{"compound": "SnPb3STe3", "space_group": "#25", "method": "SOGGA11", "ΔHf [eV atom⁻¹]": -0.4}
{"compound": "Ca3ZnAl3Cd2", "space_group": "#189", "method": "HSE06", "remark": "doubtful: it includes the strain energy of another functional's geometry", "ΔHf [eV atom⁻¹]": -0.3}
{"compound": "TiNbP2", "space_group": "#164", "method": "r2SCAN", "ΔHf [eV atom⁻¹]": -1.1}
{"compound": "Cu3Rh2Pt", "space_group": "#156", "method": "PBEsol", "ΔHf [eV atom⁻¹]": 0.0}
{"compound": "MoCr5", "space_group": "#12", "method": "HSE06", "ΔHf [eV atom⁻¹]": 0.9}
{"compound": "TaNbZnNi", "space_group": "#99", "method": "r2SCAN", "ΔHf [eV atom⁻¹]": -0.1}
{"compound": "SrCdO2", "space_group": "#166", "method": "RPA@r2SCAN", "ΔHf [eV atom⁻¹]": -2.1}
{"compound": "La4NiPt3Si4", "space_group": "#5", "method": "PBEsol", "ΔHf [eV atom⁻¹]": -1.0}
{"compound": "ordered ZnSe0.5Te0.5", "space_group": "#166", "method": "HSE06", "ΔHf [eV atom⁻¹]": -0.4}
{"compound": "YSH", "space_group": "#194", "method": "RPA@r2SCAN", "ΔHf [eV atom⁻¹]": -1.8}
{"compound": "SnPb3Ge8", "space_group": "Cm", "method": "MACE-MPA-0 (machine-learned potential)", "ΔHf [eV atom⁻¹]": 0.1}
{"compound": "CdMg3STe3", "space_group": "#160", "method": "PET-MAD-S 1.6 (machine-learned potential)", "ΔHf [eV atom⁻¹]": -1.1}
{"compound": "vacancy-ordered double perovskite Cs2TeCl6", "method": "WC", "ΔHf [eV atom⁻¹]": -1.4}
{"compound": "Au2HgGeS2Se2", "space_group": "#5", "method": "r2SCAN", "ΔHf [eV atom⁻¹]": -0.2}
{"compound": "GaAl2As3", "space_group": "Pmn21", "method": "PET-OMat-S (machine-learned potential)", "ΔHf [eV atom⁻¹]": -0.4}
{"compound": "Hf2SiC", "space_group": "#194", "method": "LDA", "ΔHf [eV atom⁻¹]": -0.9}